DFT results

Ba3SrCu4O6 [P1]; r2SCANh (remark: doubtful: it includes the strain energy of another functional's geometry); ΔE_mix vs. C2/m Ba2Cu2O3 and C2/m Sr2Cu2O3: 3.808 meV/atom